First-principles data

[DFT-PBE] Hf2ZrS6, neutral sulfur monovacancy (next to 2 Hf and 1 Zr) in a sheet, 27-atom cell (remark: doubtful): net μ_spin per cell = 0.499 μB, maximum local spin moment = 0.043 μB
[DFT-r2SCAN] LiInSe2 (space group Pna21), neutral Li-on-In antisite, 32-atom cell (remark: doubtful: the moment doesn't fit the electron count, so bands are partly filled on this k-mesh): net μ_spin per cell = 1.284 μB, maximum local spin moment = 0.164 μB
[DFT-PBE] rhombohedral LiBiCl6 (space group R-3), lithium-site zinc, 1 in 4: net μ_spin per cell = 0.922 μB, maximum local spin moment = 0.055 μB
[r2SCAN+D3(BJ)-ATM] AuBr, bromine-site selenium in a sheet, 1 in 18 (remark: doubtful: the moment doesn't fit the electron count, so bands are partly filled on this k-mesh): net μ_spin per cell = 0.754 μB, maximum local spin moment = 0.220 μB
[PBE0] Ge11Si (space group P3m1), neutral Cu interstitial, 36-atom cell (remark: doubtful): net μ_spin per cell = 0.996 μB
[DFT-r2SCAN] rhombohedral AgCrTe2 (space group R3m), neutral interstitial carbon atom, 28-atom cell: net μ_spin per cell = 19 μB, maximum local spin moment = 3.206 μB
[DFT-PBEsol] WMoO6 (space group P4/nmm), N substituting for O (next to 1 Mo), 1 in 24 (remark: doubtful: the moment doesn't fit the electron count, so bands are partly filled on this k-mesh): net μ_spin per cell = 0.777 μB, maximum local spin moment = 0.159 μB
[DFT-r2SCAN] hexagonal CsMnI3 (space group P63/mmc), cesium-site potassium, 1 in 6: net μ_spin per cell = 0.000 μB, maximum local spin moment = 4.459 μB
[DFT-PBE] ZnCl2 (space group I-42d), Ag substituting for Zn, 1 in 10: net μ_spin per cell = 1 μB, maximum local spin moment = 0.337 μB
[PBE+D3(BJ)] TiSnS3Se (space group P3m1), neutral S vacancy (site 2 of 3), under +1.6% of biaxial strain in the (0001) plane, 24-atom cell (remark: doubtful: the moment doesn't fit the electron count, so bands are partly filled on this k-mesh): net μ_spin per cell = 1.87 μB, maximum local spin moment = 0.431 μB
[WC] SnSiC2 (space group P63mc), Bi substituting for Sn, 12.5% Bi (remark: doubtful: the moment doesn't fit the electron count, so bands are partly filled on this k-mesh): net μ_spin per cell = 0.562 μB, maximum local spin moment = 0.138 μB
[vdW-DF-cx] Sn2PtS4Se2 (space group P-3m1), P substituting for S (next to 3 Sn), 1 in 16 (remark: doubtful): net μ_spin per cell = 0.333 μB, maximum local spin moment = 0.047 μB
[PBE+D3(BJ)] cubic Ge3N4 (space group I-43d), neutral nitrogen monovacancy, 28-atom cell: net μ_spin per cell = 0.927 μB, maximum local spin moment = 0.197 μB
[DFT-PBE] monoclinic ordered InP0.5As0.5 (space group Cm), neutral indium monovacancy (site 5 of 6), 24-atom cell (remark: doubtful): net μ_spin per cell = 0.345 μB, maximum local spin moment = 0.078 μB
[LAK] rhombohedral ordered In0.5Ga0.5AlO3 (space group R3), neutral aluminum monovacancy (site 1 of 2), 40-atom cell: net μ_spin per cell = 3 μB, maximum local spin moment = 0.427 μB
[DFT-PBE] orthorhombic ordered Mg0.75Zn0.25F2 (space group Pmmm), neutral fluorine monovacancy (site 2 of 4), 36-atom cell (remark: doubtful): net μ_spin per cell = 1 μB